First-principles data

According to DD-PBE0 on HSE06 geometries, Sc on Al's site next to a vacancy of Al in wurtzite AlN in P63mc (charge 0, spin 3/2, about Cs symmetry, nucleus: Al with 4 N at 1.87 to 1.89 Å, 1.87 Å from the atom with the most spin, mean of 2 alike, the higher in isotropic coupling's size of 2 such) (remark: the sign means little, as η is near 1) has an e²qQ/h of ²⁷Al of 2.67 MHz. At the r2SCAN meta-GGA level, lanthanum diffusion by exchange with a vacancy in NiSi₂ in Fm-3m (replacing silicon, with a silicon-site vacancy as its partner) shows a Bader atomic charge of lanthanum in the transition-state configuration of 1.44 e, a magnetic moment of La at the transition state of 0 Bohr magnetons, a defect relaxation volume in the saddle-point configuration of 8.1 Å³, a closest La-Ni contact in the saddle-point configuration of 2.65 Å and a closest La-Si contact in the saddle-point configuration of 2.89 Å.